First-principles data

DFT-PBEsol predicts that Na4Br3F [Pm-3m] has a bulk elastic modulus of 24 GPa.
PET-OMAD-S (machine-learned potential) gives scheelite-type calcium molybdate a bulk elastic modulus of 81 GPa. Experimentally, it has a bulk modulus of 81.5 GPa (scheelite, 298 K, isothermal, K' fixed at 4, high-pressure X-ray diffraction).
PBEsol+SOC predicts that TaMo [Pm-3m] (same cell size and shape as WMo) (remark: doubtful) has an average band velocity magnitude at EF of 8.956 10⁵ m/s.
DFT (LDA) predicts that palladium [Fm-3m] (biaxial ε∥ = +2.25%, (001) plane) has a basal-plane resistivity scaling figure of merit (ρ0λ) of 4.059 10⁻¹⁶ Ω m² and a product of resistivity and electron mean free path along the c direction of 4.089 10⁻¹⁶ Ω m².
PET-OMAD-S (machine-learned potential) predicts that YPd2Sn [Fm-3m] has a formation enthalpy of -0.9 eV per atom.
DFT-PBE predicts that D022 vanadium trialuminide (uniaxial [110] strain of -2.4%) (remark: without LO-TO splitting) has a maximum zone-center phonon frequency (no LO-TO splitting) of 422 cm-1.
optB86b-vdW gives sodium zinc antimonide [P4/nmm] (at 2 GPa) an electronic DOS in a window of about ±0.2 eV centered on the Fermi energy of 0.100 states/eV per atom.
DFT-PBEsol predicts that HfPd2In [Fm-3m] has a C44 of 75.31 GPa and a Poisson's ratio (Voigt–Reuss–Hill average) of 0.387.
DFT-PBE predicts that HfTi2CN2 [P3m1] has an electronic DOS in a window of about ±0.2 eV centered on the Fermi energy of 0.367 states/eV per atom.
GFN1-xTB (tight binding) predicts that GaAl2P2As [P3m1] (biaxial ε∥ = +2%, (0001) plane) has a volume per atom of 23 Å3/atom.
DFT (LDA) gives ordered Sc0.5Al0.5N [P-4m2] a volume per atom of 12 Å3/atom.
PET-OMAD-S (machine-learned potential) gives O3-NaCoO2 [R-3m] a Voigt–Reuss–Hill shear modulus of 84.73 GPa, a VRH-averaged elastic modulus E of 214.3 GPa, a C11 of 311.6 GPa, a C12 of 95.73 GPa, a C13 of 90.36 GPa and a C33 of 213.4 GPa.
DFT-PBEsol gives InBPSb [R3m] (+1.5% biaxial strain in the (0001) plane) a polycrystalline P-wave velocity of 4.960 km s⁻¹, a polycrystalline transverse sound velocity of 2.921 km s⁻¹ and a θD^el of 343.9 K.
r2SCAN+SOC predicts that TiVC [R3m] (remark: doubtful: it includes the strain energy of another functional's geometry) has a formation enthalpy of -0.6 eV per atom.
DFT-PBEsol predicts that ZrTaN2 [P-6m2] has a θD^el of 584.1 K.
DFT-PBEsol gives lithium indium diselenide [R-3m] (remark: without LO-TO splitting) a maximum zone-center phonon frequency (no LO-TO splitting) of 270 cm-1.